compound & symmetry & case & theory & remark & electron band mass [m0] \\
\hline
monoclinic ordered BeSiP1.5As0.5 & #5 & - & LDA & - & 0.32 \\
tetragonal MoLa2O6 & #121 & - & GGA-PBEsol & doubtful & 1.98 \\
trigonal ordered Mg0.25Zn0.75S & #156 & - & GGA-PBEsol & - & 0.18 \\
rhombohedral MoH3F3 & #160 & at 8 gigapascals & r2SCAN+rVV10 & - & 2.73 \\